monoclinic cesium trichlorochromate(II) (No. 9)
functional: r²SCAN+U
largest atomic moment: 3.46 μB
magnetisation: 0.00 T
lead of parallel spins over the best other order: -12 meV per magnetic atom
experiment: CsCrCl3 (phase not stated): ordered moment 3.2 μB (for Cr, neutron diffraction)